Calculated properties

We ran r2SCAN+rVV10 on MgBa2Se3 (space group Pnma, no. 62) and found that its √⟨u_a²⟩ of Ba at 298 K is 0.107 Å, its √⟨u_b²⟩ of Ba at 298 K is 0.098 Å, its square root of the c-axis mean-square displacement (MSD) of Ba at 298 K is 0.106 Å, its √⟨u_a²⟩ of Mg at 298 K is 0.103 Å, its √⟨u_b²⟩ of Mg at 298 K is 0.104 Å and its square root of the c-axis mean-square displacement (MSD) of Mg at 298 K is 0.109 Å. We ran r2SCAN meta-GGA on ZnLi2GeO4 (space group Pmn2_1, no. 31) and found that its average self-force constant of Li is 82 N/m, its average self-force constant of Zn is 182 N/m, its average self-force constant of Ge is 590 N/m and its average self-force constant of O is 245 N/m. We ran HSE06+SOC on holes in Bi3SbSe6 (space group P2_1/m, no. 11) and found that its thermopower at 600 K for a doping level of 1e+18 cm⁻³ is 658 uV/K, its thermopower at 600 K for a doping level of 1e+19 cm⁻³ is 466 uV/K, its thermopower at 600 K for a doping level of 1e+20 cm⁻³ is 270 uV/K and its thermopower at 600 K for a doping level of 1e+21 cm⁻³ is 97 uV/K. When Ti3Sc4O12 (space group P-1, no. 2) is calculated with r2SCAN meta-GGA, the formation energy per atom is -3.6 eV atom⁻¹. We ran r2SCAN meta-GGA on AlPtO4 (space group I4_1md, no. 109) and found that its √⟨u²⟩ per Cartesian component for Pt at 0 K is 0.023 Å, its √⟨u²⟩ per Cartesian component for Al at 0 K is 0.043 Å and its √⟨u²⟩ per Cartesian component for O at 0 K is 0.049 Å. When CaTiF5 (space group C2/c) is calculated with r2SCAN+U, the √⟨u²⟩ per Cartesian component for Ca at 298 K is 0.088 Å, the √⟨u²⟩ per Cartesian component for Ti at 298 K is 0.079 Å and the √⟨u²⟩ per Cartesian component for F at 298 K is 0.145 Å. When weberite-type Na2Te2O7 is calculated with r2SCAN meta-GGA, the εs is 12. When ordered Mg0.4Cd0.2Zn0.4Te (space group I-4m2, no. 119) is calculated with r2SCAN+rVV10, the rate of change of the top mode's frequency with pressure is 7.7 cm-1/GPa, the Gruneisen parameter of the highest phonon mode is 1.13, the min. Grüneisen γ (modes ≥ 50 cm-1) is -1.9 and the K0 is 44 GPa. When electrons in AgLaBaTeS2 (space group Cmcm, no. 63) is calculated with r2SCAN+SOC, the thermopower at 900 K for a doping level of 1e+18 cm⁻³ is -643 uV/K, the thermopower at 900 K for a doping level of 1e+19 cm⁻³ is -445 uV/K, the thermopower at 900 K for a doping level of 1e+20 cm⁻³ is -250 uV/K and the thermopower at 900 K for a doping level of 1e+21 cm⁻³ is -79 uV/K. When holes in C12H21N2NaS (space group P-1) is calculated with HSE06+SOC (remark: The holes are so heavy that they may hop rather than move in bands, which the calculation assumes), the thermopower at 300 K for a doping level of 1e+18 cm⁻³ is 684 uV/K, the thermopower at 300 K for a doping level of 1e+19 cm⁻³ is 485 uV/K, the thermopower at 300 K for a doping level of 1e+20 cm⁻³ is 285 uV/K and the thermopower at 300 K for a doping level of 1e+21 cm⁻³ is 63 uV/K. When Ga2Ca3P4 (space group C2/c, no. 15) is calculated with r2SCAN meta-GGA, the most intense Raman peak is 316 cm-1, the percent area of the most intense Raman band is 34, the scattering efficiency of the most intense Raman band is 1300 ×10⁻⁹ per cm per sr, the combined scattering efficiency of all Raman-active modes is 3800 ×10⁻⁹ per cm per sr and the average electronic dielectric constant is 8.63. When V2BiYO8 (space group I-4m2, no. 119) (600 K) is calculated with r2SCAN meta-GGA, the lattice thermal conductivity (kL) is 1.9 W/(m K), the κ_lat without phonon-isotope scattering is 1.9 W/(m K), the lattice thermal conductivity including grain-boundary scattering (100 nm grains) is 1.7 W/(m K), the lattice thermal diffusivity αL is 0.71 mm²/s, the volumetric heat capacity at constant volume is 2.74 MJ/(m³ K) and the heat-capacity-weighted anharmonic linewidth-to-frequency ratio in percent is 7.1. We ran r2SCAN meta-GGA on α-B (space group R-3m, no. 166) and found that its square root of the c-axis mean-square displacement (MSD) of B at 298 K is 0.055 Å and its rms displacement of B perpendicular to c at 298 K is 0.058 Å. We ran r2SCAN+rVV10 and r2SCAN on C16H14K2N6O5 (space group C2, no. 5) and found that its second-order elastic constant C46 is 1.5 GPa. When AlWB MAB phase is calculated with r2SCAN meta-GGA, the relative increase in electrical resistivity with temperature at 300 K is 0.41 % per K, the resistivity ρ at T = 77 K is 2.4 micro-ohm cm, the resistivity of a 8 nm nanowire along the most favorable of the three axes at 300 K is 25 micro-ohm cm, the current-weighted electron mean free path at 300 K is 13 nm, the Drude lifetime τD at T = 300 K is 20 fs and the electron thermal conductivity ke at 300 K (WF law) is 37 W/(m K). When Pb2Cs2O3 (space group I2_13, no. 199) is calculated with r2SCAN+rVV10, the √⟨u²⟩ per Cartesian component for Cs at 298 K is 0.137 Å, the √⟨u²⟩ per Cartesian component for Pb at 298 K is 0.122 Å and the √⟨u²⟩ per Cartesian component for O at 298 K is 0.156 Å.